A neutral vacancy on the Ni sublattice in VNi2Ga (P63/mmc) (supercell of 32 atoms) was studied in DFT (r2SCAN) (remark: doubtful), where its density of states within about 0.4 eV of the Fermi energy equals 0.686 states/eV per atom, its spin polarization near the Fermi level equals 7.40 %, its net magnetic moment of the simulation cell (spin only) equals 0.973 μB and its largest atomic spin magnetic moment equals 1.726 μB.

Within DFT (r2SCAN), V3B3C (Cmcm) is found to have a density of states within about 0.4 eV of the Fermi energy of 0.397 states/eV per atom.

Within DFT (r2SCAN), a neutral Ga vacancy (site 2 of 4) in Ga4N3P (R3m) (32-atom cell) is found to have a density of states within about 0.4 eV of the Fermi energy of 0.199 states/eV per atom.

Within OFR2, a neutral Ag-on-Mg antisite in MgAg2Cu (I-4m2) (36-atom cell) is found to have a density of states within about 0.4 eV of the Fermi energy of 0.292 states/eV per atom.

Within DFT (LDA), Rh incorporated on the Ir sublattice (next to 6 Al, 4 Ir, 2 Ru and 2 Ti) in Ti2Ru3Ir3Al4 (Imm2) (site fraction 1/6) is found to have a density of states within about 0.4 eV of the Fermi energy of 0.287 states/eV per atom.

Within vdW-DF3-opt1, Pb incorporated on the Sb sublattice in Ti4C2SbP (P-6m2) (site fraction 1/4) is found to have a density of states within about 0.4 eV of the Fermi energy of 0.479 states/eV per atom.

Pb incorporated on the Mo sublattice in TiMoC2 (R-3m) (site fraction 1/7) was studied in DFT-PBEsol, where its density of states within about 0.4 eV of the Fermi energy equals 0.333 states/eV per atom.

Within hybrid DFT (HSE06), Pt incorporated on the Co sublattice (site 2 of 2) in FeCo2NiSe6 (R3) (site fraction 1/6) is found to have a density of states within about 0.4 eV of the Fermi energy of 0.334 states/eV per atom.

Ru substituting for Si in TaSi2 (P3112) (1 in 18) was studied in r²SCAN+SOC, where its density of states within about 0.4 eV of the Fermi energy equals 0.354 states/eV per atom.

La3Ru2Sn7 (P2/m) was studied in optB88-vdW, where its density of states within about 0.4 eV of the Fermi energy equals 0.595 states/eV per atom.

Within DFT (r2SCAN), CuO (Fm-3m) is found to have a density of states within about 0.4 eV of the Fermi energy of 0.711 states/eV per atom.

Heusler ScPd2Al (Fm-3m) was studied in mBEEF, where its density of states within about 0.4 eV of the Fermi energy equals 0.467 states/eV per atom.